AgAl3Co2 (No. 123); DFT (r2SCAN); logarithmic derivative of the magnetic moment with respect to volume 2.53; hydrostatic bulk modulus 141 GPa
Fe6GaMn (No. 187); DFT (r2SCAN); logarithmic derivative of the magnetic moment with respect to volume 0.84; hydrostatic bulk modulus 137 GPa
CaF11Ta2 (No. 72); DFT (r2SCAN); logarithmic derivative of the magnetic moment with respect to volume 0.03; hydrostatic bulk modulus 66.0 GPa
CoCuLaP2 (No. 119); DFT (r2SCAN); logarithmic derivative of the magnetic moment with respect to volume 1.09; hydrostatic bulk modulus 102 GPa
GeTi2Zr (No. 63); DFT (r2SCAN); logarithmic derivative of the magnetic moment with respect to volume 1.70; hydrostatic bulk modulus 126 GPa
Co4FeNi7 (No. 2); DFT (r2SCAN); logarithmic derivative of the magnetic moment with respect to volume 0.49; hydrostatic bulk modulus 215 GPa
Co4Hf3Zn (No. 166); DFT (r2SCAN); logarithmic derivative of the magnetic moment with respect to volume 1.97; hydrostatic bulk modulus 159 GPa
SrVCoP2 (I-4m2); DFT (r2SCAN); logarithmic derivative of the magnetic moment with respect to volume 1.39; hydrostatic bulk modulus 79.5 GPa
Ce2Co3Ge5 (No. 72); DFT (r2SCAN); logarithmic derivative of the magnetic moment with respect to volume 3.15; hydrostatic bulk modulus 107 GPa
FeGa2Rh4Y (No. 123); DFT (r2SCAN); logarithmic derivative of the magnetic moment with respect to volume 0.46; hydrostatic bulk modulus 177 GPa
EuPd2Bi2 (P4/nmm); r²SCAN+rVV10; logarithmic derivative of the magnetic moment with respect to volume 0.03; hydrostatic bulk modulus 78.5 GPa
FeMgY4 (No. 12); DFT (r2SCAN); logarithmic derivative of the magnetic moment with respect to volume 0.81; hydrostatic bulk modulus 41.3 GPa
FePt9Sn2 (No. 123); DFT (r2SCAN); logarithmic derivative of the magnetic moment with respect to volume 0.24; hydrostatic bulk modulus 229 GPa
FeVZr (No. 74); DFT (r2SCAN); logarithmic derivative of the magnetic moment with respect to volume 2.57; hydrostatic bulk modulus 121 GPa
GaTi6V (No. 38); DFT (r2SCAN); logarithmic derivative of the magnetic moment with respect to volume 1.46; hydrostatic bulk modulus 109 GPa
PrCoC2 (Cc); DFT (r2SCAN) (remark: 4f moments left out); logarithmic derivative of the magnetic moment with respect to volume 5.28; hydrostatic bulk modulus 164 GPa
CuSe4V2 (No. 6); DFT (r2SCAN); logarithmic derivative of the magnetic moment with respect to volume 0.57; hydrostatic bulk modulus 62.2 GPa
Fe6Ge6Y (No. 191); DFT (r2SCAN); logarithmic derivative of the magnetic moment with respect to volume 0.86; hydrostatic bulk modulus 127 GPa
InTiZr2 (No. 123); DFT (r2SCAN); logarithmic derivative of the magnetic moment with respect to volume 2.12; hydrostatic bulk modulus 93.9 GPa
CaLa9Sn2 (P4/mmm); DFT (r2SCAN); logarithmic derivative of the magnetic moment with respect to volume 5.34; hydrostatic bulk modulus 31.6 GPa
BiLa5Si2 (No. 140); DFT (r2SCAN); logarithmic derivative of the magnetic moment with respect to volume 0.89; hydrostatic bulk modulus 48.3 GPa
V5Mn (Cmmm); DFT (r2SCAN); logarithmic derivative of the magnetic moment with respect to volume 5.87; hydrostatic bulk modulus 122 GPa
As4MnSr4 (No. 137); r²SCAN+rVV10; logarithmic derivative of the magnetic moment with respect to volume 0.66; hydrostatic bulk modulus 46.3 GPa
CoGaRhTa (No. 216); DFT (r2SCAN); logarithmic derivative of the magnetic moment with respect to volume 0.24; hydrostatic bulk modulus 220 GPa